When Sr-Ti co-doped wurtzite GaN with 25% Sr and 25% Ti on the cation sites (stress-free, Ga₂₄Sr₁₂Ti₁₂N₄₈ SQS supercell, one configuration) is calculated with HSE (remark: the same calculation in r2SCAN+rVV10 missed its lab check), the optical permittivity perpendicular to c is 5.76 and the optical permittivity along c is 5.75.

We ran r²SCAN on arsenic-substituted Al₀.₆₇Sc₀.₃₃N in the wurtzite structure at an anion-site concentration of 8.33% (stress-free, Al₃₂Sc₁₆N₄₄As₄ SQS supercell, one configuration) (remark: the same calculation in r2SCAN+rVV10 missed its lab check) and found that its optical permittivity perpendicular to c is 5.54 and its optical permittivity along c is 6.02.

We ran DFT-LDA on Sr-Ge co-doped wurtzite GaN with 4.17% Sr and 4.17% Ge on the cation sites (stress-free, Ga₄₄Sr₂Ge₂N₄₈ SQS supercell, one configuration) (remark: the same calculation in r2SCAN+rVV10 missed its lab check) and found that its optical permittivity perpendicular to c is 5.82 and its optical permittivity along c is 5.97.

When ZnO (wurtzite), Sn content 2.08% of cation sites, compensating cation vacancies 2.08% of cation sites (stress-free, Zn₄₆SnO₄₈ SQS supercell, one configuration) is calculated with GGA-PBEsol (remark: the same calculation in r2SCAN+rVV10 missed its lab check; the gap is narrow, which makes responses unsure), the optical permittivity perpendicular to c is 5.47 and the optical permittivity along c is 5.38.

We ran DFT-LDA on wurtzite AlN with In on 8.33% of the cation sites and Gd on 8.33% of the cation sites (stress-free, one quasi-random Al40In4Gd4N48 cell) (remark: the same calculation in r2SCAN+rVV10 missed its lab check) and found that its optical permittivity perpendicular to c is 5.07 and its optical permittivity along c is 5.23.